gas-phase reaction SeHPh → SeH + Ph | a collision-limit estimate on PBE0-D3(BJ) (remark: not checked against measurements) | upper-bound log10 k(p→∞) at 200 °C, with k in s⁻¹: -16.8 | upper-bound log10 k(p→∞) at 300 °C, with k in s⁻¹: -10.8 | upper-bound log10 k(p→∞) at 400 °C, with k in s⁻¹: -6.6
the gas-phase dissociative electron attachment e⁻ + HfCl3(acac) → HfCl3⁻ + acac, acac: acetylacetonato | PBE0-D3(BJ)//ωB97X-D3(BJ) (remark: not checked against measurements) | thermochemical threshold E_th(0 K): 4.27 eV
m-HfO2, P on the Hf site, charge 0, spin 1/2, about C1 symmetry, nucleus: O with 1 P at 1.59 Å and 2 Hf at 2.19 to 2.22 Å, 1.59 Å from the atom with the most spin | HSE06 hybrid DFT (remark: this charge is never the stable one) | ¹⁷O A-tensor eigenvalue of smallest magnitude: -8.27 MHz | oxygen-17 hyperfine interaction tensor eigenvalue with the middle absolute value: -8.86 MHz | largest-magnitude principal value of the ¹⁷O hyperfine tensor: -50.8 MHz | core-polarization contribution to the ¹⁷O isotropic hyperfine coupling constant: 11.0 MHz
reactant complex of the gas-phase ligand exchange Al(CH3CH(CH3)O)(CH3)2 + AlH3 → AlH(CH3CH(CH3)O)(CH3) + AlH2(CH3), singlet | r2SCAN-D4//ωB97X-D3(BJ) (remark: not checked against measurements) | enthalpy relative to the separated reactants at 298 K: -198.4 kJ/mol
unimolecular decomposition of CFBr2I(g) to CFBr2(g) and I(g) | ωB97M-V//ωB97X-D3(BJ) (remark: not checked against measurements) | D_0: 1.82 eV
amorphous Al2O3 with 7.2 OH per 100 Å² of surface, reaction [C2H3O2]* + Ru(tmm)(CO)3 → [C2H3O2]Ru(tmm)(CO)2* + CO (Ru(tmm)(CO)3 = tricarbonyl(trimethylenemethane)ruthenium) at a full inhibitor layer of acetic acid (bound by AcOH + OH* → C2H3O2* + H2O; 5.4 per nm²), 1.11 nm² cell | rev-vdW-DF2//r2SCAN+rVV10 (remark: not checked against measurements; one patch of a glass that a learned potential made; the reference layer relaxed to a lower form; the slab has a lower form) | energy of the adsorbed products relative to the separated reactants: 0.74 eV | energy of the separated products relative to the separated reactants: 0.89 eV
aqueous oxidation of the Si-Si bond of Si(SiH3)(PH2)(OH)-SiH3 (a cluster model of silicon with phosphorus) by H2O2, 3 further explicit waters, etchant at 1 mol/L, multistep oxidation | ωB97M-V/SMD//B3LYP-D4 (remark: this method missed its lab check) | electronic energy of the pre-reaction complex with respect to the separated reactants: -33.4 kJ/mol | electronic energy of the first saddle point (Si–O bond making with 2 H transfers) relative to the separated-reactant asymptote: 58.6 kJ/mol | ΔE_elec of the intermediate (adduct) vs. separated reactants: 23.9 kJ/mol | electronic energy of the second transition state relative to the separated reactants (Si-O forms, Si-Si breaks, O-O breaks and 2 H transfers): 31.6 kJ/mol | ΔE_el(separated reactants → product complex): -569.1 kJ/mol
argon–thallium neutral-atom pair in isolation, lowest electronic state found, classical scattering by the repulsive part of the potential, by centre-of-mass energy | scalar-relativistic r2SCAN (remark: not checked against measurements) | σ_m at 100 eV: 4.77 Å² | σ_m at 300 eV: 2.87 Å² | σ_m at 1000 eV: 1.54 Å² | σ_m at 3000 eV: 0.793 Å²